DFT results

Crystal  Symmetry  Case  Method  Remark  Result
amorphous InGaZnO4 cooled from the melt at 270 K/ps  -  In atom (bonded to 5 O; 2.57 Å from the defect) at an O vacancy (charge +2; the missing O was bonded to 2 In and 1 Zn; nearest metals Zn at 2.0 Å, In at 2.5 Å, In at 2.6 Å, Zn at 2.8 Å and Zn at 3.0 Å)  r²SCAN  not checked against measurements; a learned potential made the glass; includes a lasting rearrangement of the glass; without the cell's charged background, about 0.2 eV higher per unit of positive charge; with the core hole its sign may differ  In 1s binding energy shift without final-state effects, relative to the In average in the defect-free film -0.11 eV; initial-state contribution to the In 1s binding energy shift, referenced to the same atom with no defect present 0.20 eV
bare Cu(111)  -  (cyclopentadienyl)tris(dimethylamido)hafnium adsorbed on a full inhibitor layer of butyl(dimethylamino)dimethylsilane (bound by SiMe2(nBu)(NMe2) → SiC8H20N* + ½ H2; 1.3 per nm²), less one molecule per cell,, 1.48 nm² cell  transition-state theory on optB88-vdW//r²SCAN+rVV10  not checked against measurements; with estimated vibrations  Arrhenius activation energy of molecular desorption at 250 °C 1.29 eV; 150 °C rate constant for desorption as the intact molecule, as log10(k/s⁻¹) 3.7; 250 °C rate constant for desorption as the intact molecule, as log10(k/s⁻¹) 6.6; 350 °C rate constant for desorption as the intact molecule, as log10(k/s⁻¹) 8.6
Re at the bcc Mo Σ19 (116)[1-10] symmetric tilt boundary  -  one segregated atom for every 0.61 nm² of boundary  r²SCAN  not checked against measurements  segregation energy to the free surface, referenced to a substitutional solute in bulk Mo, most favourable site on either fracture surface (negative favours segregation) -0.16 eV
diamond cubic Si  Fd-3m  Au on Si's site next to C on Si's site, net spin 0 μB at charge +1 and 1 μB at charge 0  DD-r²SCAN  such values missed their lab check  vertical photoluminescence energy for electron capture at charge +1 0.81 eV; vertical photoionisation energy for electron release from charge state 0 1.00 eV; classical (Franck-Condon) emission energy for radiative hole capture at charge 0 0.15 eV; vertical valence-band-to-defect transition energy, initial charge +1 0.33 eV
clean (110) surface of tungsten  -  methoxo(methyl)bis(methylcyclopentadienyl)hafnium adsorbed on a full inhibitor layer of butanal (bound by butanal → C4H7O* + ½ H2; 4.0 per nm²), surface cell area 1.48 nm², p = 10 Pa  transition-state theory on optB88-vdW//r²SCAN+rVV10  not checked against measurements; with estimated vibrations  log10(equilibrium coverage) of the molecularly adsorbed species at 250 °C, as a fraction of sites and with reactions neglected -6.6
Al at the (11-23)[1-100] symmetric tilt grain boundary in hcp Ru  -  substituting for Ru 3.1 Å from the boundary plane, one solute atom per 0.83 nm²  r²SCAN  this method missed its lab check  segregation energy ΔE_seg from a bulk Ru substitutional site (negative if bound) -0.23 eV
decomposition of adsorbed SiCl2OC(CH3)(CHC(CH3)(O)) to adsorbed acetylacetonate and adsorbed SiCl2 on the silicon-terminated (011) surface of IrSi (indexed with b < a < c)  -  acac: acetylacetonate  RPBE//rev-vdW-DF2  -  activation energy from the adsorbed reactant 0.89 eV
HfCl3 + NSi2H6 dissociation channel of the isolated HfCl3(NSi2H6) molecule  -  -  B2GP-PLYP-D3(BJ)//ωB97X-D3(BJ)  not checked against measurements  bond cleavage energy at 0 K 5.24 eV
gaseous MoO2I⁺  -  singlet, cation of: iododioxomolybdenum  ωB97X-D3(BJ)  -  Hirshfeld partial charge on molybdenum 1.17 e; charge on each oxygen atom by Hirshfeld partitioning -0.18 e; Hirshfeld partial charge on iodine 0.20 e
Zn substituting for one Si atom at a depth of 5.1 Å in Si-terminated PtSi(011)  -  crystal axes b, a, c in order of increasing length  BEEF-vdW on rescaled rev-vdW-DF2 geometries  the same calculation in rev-vdW-DF2 missed its lab check on pure metals  E_sub (Zn replacing Si, solid Zn and Si as references) -0.14 eV
boron nitride  F-43m, cubic  Ni incorporated on the B sublattice, neutral defect with 3 unpaired electrons  r²SCAN  -  distance between Ni and its 4 nearest N neighbours 1.79 angstrom; radial force constant kr between Ni and each of its 4 nearest N neighbours 19.3 eV/Å²
dual cation-doped m-Hf0.5Zr0.5O2 (P21/c) with Y on 6.25% and Ga on 6.25% of cation sites and charge-compensating vacancies on 3.12% of O sites  -  zero external stress, random alloy modelled by one Hf14Zr14Y2Ga2O62 SQS  GGA-PBEsol  not checked against measurements  total energy relative to the ferroelectric orthorhombic phase (Pca21) -36.9 meV per formula unit